First-principles data

We ran HSE06@PBE on a neutral In antisite on the Ga site in Al<sub>2</sub>GaInO<sub>6</sub> in No. 146 (supercell size: 40 atoms) and found that its computed largest spacing between adjacent energy levels near the Fermi level is 4.559 eV and its computed HOMO-LUMO gap is 4.559 eV.

We ran HSE06+D3(BJ) on a neutral missing P atom (site 1 of 2) in ordered AlP<sub>0.5</sub>As<sub>0.5</sub> in No. 115 (supercell size: 24 atoms) and found that its computed largest spacing between adjacent energy levels near the Fermi level is 1.150 eV and its computed HOMO-LUMO gap is 0.000 eV.

We ran DFT (LDA) on Se substituting for N in ScAlN2 in R-3m (1 in 14) and found that its computed largest spacing between adjacent energy levels near the Fermi level is 0.849 eV and its computed HOMO-LUMO gap is 0.000 eV.

When Zn<sub>2</sub>HgCdS<sub>4</sub> in No. 156 is calculated with DFT-PBEsol, the computed largest spacing between adjacent energy levels near the Fermi level is 0.700 eV and the computed HOMO-LUMO gap is 0.700 eV.